First-principles data

Calculations on the removal of one surface atom as TiF4(g) on initially bare tetragonal SrTiO3(001), TiO2-ended, after replacing 9.9 O per nm² by 2 F each (1.21 nm² cell) with RPBE//r2SCAN+rVV10 (remark: not checked against measurements; a rebuilt layer, which a real surface needn't reach; an upper bound; the slab may be too thin) yield a removal energy at the easiest site found, with any ligands taken from the surface of 1.77 eV.
Calculations on the gas-phase protolysis TaH2(CH3O)Cp2 + CH3OH → TaH(CH3O)2Cp2 + H2 with ωB97X-D3(BJ) yield an activation entropy ΔS‡ at 298 K and 1 bar for the singlet pathway from isolated reactants of -159.9 J/(mol K) and a zero-point energy of the singlet transition state relative to the separated reactants of -9.9 kJ/mol.
With r2SCAN+rVV10, we obtain for the reaction Mg-O-H* + SiMe3(NMe2) → Mg-O-SiMe3* + HNMe2 (next cycle's ligand exchange; following O-H* + MgCp2 → O-Mg(C5H5)* + CpH and then O-Mg(C5H5)* + H2O → O-Mg(OH)* + CpH; the grafted Mg is bonded to two O and one OH of the surface) on α-cristobalite SiO2(101) surface with 4.9 single silanol groups/nm² (1.63 nm² cell) (remark: the reference surface relaxed to a lower form; the saddle covers only part of the step; the starting fragment isn't quite the equation's) a vibrational zero-point contribution to the energy barrier from the adsorbed state of 0.06 eV and a ZPE correction to the TS energy (relative to separated reactants) of 0.05 eV.
With transition-state theory with Eckart tunneling on PW6B95-D3(BJ)//ωB97X-D3(BJ), we obtain for the gas-phase protolysis TaF4I + HI → TaF3I2 + HF (remark: the same calculation in ωB97M-V missed its lab check on rates) a log10(k∞/cm³ molecule⁻¹ s⁻¹) at 100 °C of -19.2, a log10(k∞/cm³ molecule⁻¹ s⁻¹) at 200 °C of -18.0, a log10(k∞/cm³ molecule⁻¹ s⁻¹) at 300 °C of -17.2 and a log10(k∞/cm³ molecule⁻¹ s⁻¹) at 400 °C of -16.6.
Calculations on the reaction Rh(hfac)(CO)2(g) + 5/4 HCHO(g) → Rh(s) + 2 CF3CHO(g) + 1/2 C2H2(g) + 13/4 CO(g) + 1/4 H2(g) (hfac: hexafluoroacetylacetonate) with optB88-vdW//rev-vdW-DF2 (remark: this method missed its lab check, putting depositions too far uphill) yield an electronic contribution to the reaction energy of 3.71 eV, a free energy of reaction, ΔGr, at 200 °C and a partial pressure of 1 bar for each gas of 0.47 eV, a free energy of reaction, ΔGr, at 300 °C and a partial pressure of 1 bar for each gas of -0.14 eV and a free energy of reaction, ΔGr, at 400 °C and a partial pressure of 1 bar for each gas of -0.74 eV.
With r2SCAN ΔSCF on r2SCAN+rVV10 geometries, we obtain for an Al atom (in C4H10Al; bonded to 2 C, and to 2 O of the surface) of reacted AlEt3 (split into C4H10Al (on Ga and O) and C2H5 (on Ga)) on bare β-Ga2O3(010) (coverage 0.73 per nm²) (remark: not checked against measurements; the surface is metastable, as it has a lower form; other products may be lower) an Al 2p3/2 binding energy shift with respect to Al bound to 3 C in gas-phase triethylaluminum of 1.02 eV, an initial-state part of the Al 2p3/2 shift (relative to Al bonded to 3 C in gaseous AlEt3) of 2.18 eV and a final-state (screening) part of the Al 2p3/2 shift (relative to Al bonded to 3 C in gaseous AlEt3) of -1.16 eV.
Calculations on the etch step (*N)3Si(NH2) + HF(g) + NH3(g) → (*N)2SiF(NH2) + *NH + NH3(g) (HF breaking the Si-N back bond, with NH3 as the proton's relay) on amorphous Si3N4 with 4.3 NH2 and 4.3 NH per nm² (at the Si that starts bonded to N at 1.72, N at 1.75, N at 1.77 and N at 1.77 Å, whose 1.77 Å bond breaks, 1.16 nm² cell) with r2SCAN+rVV10 (remark: not checked against measurements; one patch of a glass that a learned potential made; one site of one small amorphous model; the surface is metastable, as it has a lower form) yield a co-adsorption energy of the two reactant molecules (negative if bound) of -1.69 eV.
With binary-encounter-Bethe (BEB) theory on G0W0 levels//ωB97X-D3(BJ), we obtain for gaseous AsH2(OtBu) (name: (tert-butoxy)arsine) (remark: not checked against measurements) a Maxwellian-averaged ionization rate coefficient at an electron temperature of 2 eV of 3.7e-16 m³/s, a Maxwellian-averaged ionization rate coefficient at an electron temperature of 3 eV of 3.3e-15 m³/s, a Maxwellian-averaged ionization rate coefficient at an electron temperature of 5 eV of 2.3e-14 m³/s and a Maxwellian-averaged ionization rate coefficient at an electron temperature of 10 eV of 1.2e-13 m³/s.
With HSE06 ΔSCF, we obtain for a Si atom (bonded to 3 O at 1.62 Å and 1 N at 1.67 Å; bonded to the added N; 3.2 Å into the amorphous SiO2 from the interface) at an O vacancy with added N (charge -1; 1.7 Å into the amorphous SiO2 from the interface) in a stack of bilayer model 2 of a-SiO2 on top of a-InGaZnO4 (remark: atoms' shifts narrowly missed their lab check; one small model of the interface; the frozen core made Si's shifts 12% too large in test molecules) an EB(Si 2p, with defect) − EB(Si 2p, same atom without defect) of -0.26 eV.
Calculations on AlCl2F adsorbed on the F-precovered (11.7 nm⁻²), Al/Ir-terminated IrAl(110) surface (1.02 nm² cell) with rev-vdW-DF2 (remark: the surface itself rearranges; an adsorbed state may be short-lived; the layer has a lower arrangement that the search missed; may include a further rebuilding of the surface) yield an adsorbate Al–F bond length of 1.83 Å.
Calculations on t-Hf0.25Zr0.75O2:Ca (P42/nmc) with 6.25% Ca on the cation sublattice and 3.12% charge-compensating V_O on the O sublattice (stress-free, one quasi-random Zr23Hf7Ca2O62 cell) with HSE06 on r2SCAN+rVV10 geometries (remark: not checked against measurements; the tetragonal cell is distorted, and is tetragonal only on average) yield an energy of the highest filled state with respect to the polar Pca2_1 phase's, with the anions as the alignment reference of -0.05 eV and an anion-aligned conduction band edge, with the polar Pca21 phase's conduction band edge as zero of 0.47 eV.
With r2SCAN+rVV10//rev-vdW-DF2, we obtain for the reaction WF6* + H* → WF5* + HF* on W(110) (remark: this method puts whole depositions too far uphill; an adsorbed state has a lower form, perhaps behind a barrier) a reaction energy at infinite separation of the adsorbed species of -0.33 eV.
Calculations on a Ti atom (bonded to 4 O, and to Ir of the surface) of intact adsorbed Ti(OMe)4 on Ir(111) (clean surface) (coverage 0.98 per nm²) with r2SCAN on r2SCAN+rVV10 geometries yield a Bader atomic charge q(Ti) in the electronic ground state of 2.03 e, an atoms-in-molecules (AIM) charge on Ti with the core vacancy present and its charge counted of 1.70 e and an increase in the adsorbate's Bader electron population with the core hole (an overestimate of the charge transfer) of 1.07.
Calculations on one impact of a neutral 15 eV Ar atom on (100) face of MgO with no adsorbed species (incident along the normal, aimed at a point 0.1 Å from the middle of the widest gap between the top atoms, on a line that passes 1.40 Å from O at the top and 1.45 Å from Mg at the top, slab at 0 K, at the moment of the greatest force on the projectile) with RPBE on r2SCAN geometries (remark: not checked against measurements; one trajectory, not a mean) yield a P.E. w.r.t. the resting slab and a non-interacting projectile of 8.89 eV.
With HSE06 on r2SCAN geometries, we obtain for AlAs (F-43m) with a substitutional silicon concentration of 1.4×10²¹ cm⁻³ (6.25% of the aluminum sublattice) (periodic array of neutral dopants, at the undoped r2SCAN lattice, no spin-orbit coupling) (remark: this method missed its lab check; the Fermi level is uncertain) an EF − E_VBM of 2.449 eV.
Calculations on the H3PO4-assisted hydrolysis of the Si–H bond in SiF3-H in aqueous solution (3 further explicit waters, etchant at 1 mol/L, associative path) with ωB97M-V/C-PCM//B3LYP-D4 (remark: this method missed its lab check) yield a largest free energy barrier at 25 °C measured from the reactants or any preceding minimum of 70.9 kJ/mol and a log₁₀(k_TST/s⁻¹) per bond (25 °C, [etchant] = 1 M) of 0.4.
Calculations on hydrolysis of SiH(GeH3)2–GeH3 (a cluster mimicking SiGe) at the Si–Ge bond promoted by NH3(aq) (3 further explicit waters, etchant at 1 mol/L, an alternative to the lowest path found, associative path) with PBE0-D3(BJ)/SMD//B3LYP-D4 (remark: this method missed its lab check; rough, as a constrained structure stands in for a saddle; a structure keeps a stray imaginary mode; ωB97M-V's barriers for Ge and SiGe are far above those from measured etch rates) yield a largest free energy barrier at 25 °C measured from the reactants or any preceding minimum of 91.2 kJ/mol.
Calculations on a polar Pca2_1 Hf0.5Zr0.5O2(001) slab between the (110) faces of two molybdenum electrodes shorted together (8 cation planes thick, ordered alloy, bcc Mo strained to fit the film, abrupt single-domain model, polarization counted from cubic fluorite, with Sc in place of all the outermost cations and 1/2 O removed for each outermost cation at its top interface, polarized away from the top interface) with RPBE on r2SCAN+rVV10 geometries (remark: not checked against measurements) yield a ΔΦBn (top interface, vs. stoichiometric interface) of 0.93 eV.
Calculations on the complex formed by an interstitial hydrogen atom and fluorine substituting for oxygen in hafnium zirconate [Pc] (on the O site with 1 Hf + 2 Zr neighbours at a mean 2.11 Å, net spin 1 μB at charge -1 and 0 μB at charge -2) with HISS (remark: one charge is never the lowest (negative U); this method missed its lab check) yield a (−2/−1) thermodynamic transition level above the valence band edge of 5.83 eV and a (−2/−1) thermodynamic transition level below the conduction band edge of 0.67 eV.
With r2SCAN-D4//ωB97X-D3(BJ), we obtain for the product complex of the gas-phase protolysis Ta(N(CH3)2)5 + N2H4 → Ta(N(CH3)2)4(NH2NH) + HN(CH3)2 (singlet) (remark: not checked against measurements) an enthalpy relative to the separated reactants at 298 K of -57.7 kJ/mol.
With r2SCAN+rVV10 on rescaled rev-vdW-DF2 geometries, we obtain for H penetration into Ru(10-10) (the most weakly bound atom of an adsorbed layer of 10.1 H atoms/nm² (7 per cell), with the others left on the surface, from its most stable site on the surface to that up to 2.15 Å deep) (remark: not checked against measurements) an overall energy barrier without zero-point correction of 1.06 eV.
With rev-vdW-DF2, we obtain for FeMn2(CO)14(cr) (molecular crystal, space group C2/m, 2 formula units per primitive cell) a d_avg(Mn–C) of 1.831 Å, a d_avg(Fe–C) of 1.795 Å, a d_avg(Fe–Mn) of 2.807 Å, a shortest intermolecular O···C distance of 3.04 Å, a min. intermol. O-O dist. of 2.83 Å and a min. intermol. C-C dist. of 3.47 Å.
With harmonic transition-state theory on RPBE//rev-vdW-DF2, we obtain for the surface reaction HCOOH_ads → HCOO_ads + H_ads on Mo(321) with 6.3 × 10¹⁴ cm⁻² of preadsorbed Br (1.11 nm² cell) (remark: any barrier to entering the layer is left out) a log10 of the probability of reaction per impinging gas molecule at 300 °C, provided the layer does not block it of -8.7.
With HSE06-D3(BJ)//r2SCAN+rVV10, we obtain for the etch step CH2F2(g) → CH2F (on 1 Sb) + F (on 1 Ga) (CH2F2 breaking its C-F bond) on bare GaSb(110) (1.58 nm² cell) (remark: not checked against measurements) a forward barrier from the adsorbed state of 1.02 eV, a transition-state energy relative to the separated reactants of 0.72 eV, an energy barrier for the reverse reaction of 1.41 eV and an overall energy barrier (largest rise from any state to a later one) of 1.02 eV.
Calculations on an ordered monolayer of the thiol C10H5F17S (R-SH → RS* + ½ H2, R = 1H,1H,2H,2H-perfluorodecyl) on unmodified platinum (111) (3 molecules per nm², 1 per cell) with rev-vdW-DF2 (remark: this kind of calculation missed its lab check) yield a height of the monolayer's topmost atom above that of the uncoated surface, excluding hydrogen atoms of 12.0 Å.
With DD-r2SCAN, we obtain for the complex formed by a carbon-site vacancy and oxygen substituting for carbon in 4H-carborundum (on the hexagonal site of C and the quasi-cubic site of C, net spin 1 μB at charge +3 and 0 μB at charge +2) (remark: one charge is never the lowest (negative U); the pair isn't bound at some charges; such values missed their lab check) a vertical luminescence energy for conduction-band electron capture, initial defect charge +3 of 2.47 eV and a vertical photoionisation energy for hole release from charge state +3 of 1.03 eV.
With B3LYP-D4/C-PCM, we obtain for Si(OH)3-NHSiH3 (silicon nitride cluster model) + HF2⁻ in water at the first intermediate of Si-N cleavage (1 further explicit water, etchant at 1 mol/L, associative path; at this point: adduct) a Si–N(leaving group) distance of 1.731 Å, a d(Si–F) of the new bond of 1.753 Å and an angle between the newly formed bond and the leaving-group bond of 89 degrees.
With rev-vdW-DF2, we obtain for CHCCH(a) → CHC(a) + CH(a), HfN(100), Hf/N termination (remark: not checked against measurements) a reaction energy at infinite separation of the adsorbed species of 1.33 eV.
Calculations on Mg on Hf's site next to Mg on Hf's site in HfO2 [Pca21] (charge -1, spin 1/2, about C1 symmetry, nucleus: Hf with 7 O at 2.06 to 2.28 Å, 4.14 Å from the atom with the most spin) with PBEsol on HSE06 geometries (remark: this charge is never the stable one; the electron may be partly the host's own; the isotropic part lacks core polarization) yield a Hf-177 isotropic HFCC of 0.91 MHz and a ¹⁷⁷Hf dipolar HFC A_dip (A∥ = A_iso + 2A_dip) of 0.96 MHz.
With RPBE//r2SCAN+rVV10, we obtain for the etch step (*Ge)3GeBr + Br(g) → (*Ge)2GeBr2 + *Ge• (Br• breaking the Ge-Ge back bond) on Ge(111) with one H on each top Ge atom (1.25 nm² cell) (remark: r2SCAN+rVV10 missed its lab check on barriers; a barrierless path may exist; its electronic state is in doubt; semilocal DFT tends to lower or remove radicals' barriers; the products lie above the transition state; the saddle covers only part of the step; the saddle may be that of another motion; without the halogen atom's spin-orbit coupling) a transition-state energy relative to the separated reactants of -0.50 eV.
Calculations on a surface P atom (bonded to H and 3 In; 0.4 Å below the adsorbate-free surface's top heavy atom) beside the adsorbed product of the step H2S → SH* + H* (H2S dissociates at a bond to H) on bare InP(110) (coverage 0.68 per nm²) with r2SCAN+rVV10 (remark: the product may have lower forms) yield a bond length d(P-H) of 1.42 Å, a min. P-In bond distance of 2.53 Å and a distance from P to its farthest bonded In neighbor of 2.65 Å.
With DFT-r2SCAN, we obtain for In on Ga's site next to interstitial Ga in wurtzite GaN [P63mc] (charge +1, atom: Ga with 3 N at 1.90 to 2.13 Å and 5 Ga at 2.24 to 2.64 Å, part of the defect) a ground-state q_Bader(Ga) of 0.81 e and a Δq_Bader(Ga) relative to the pristine bulk of -0.80 e.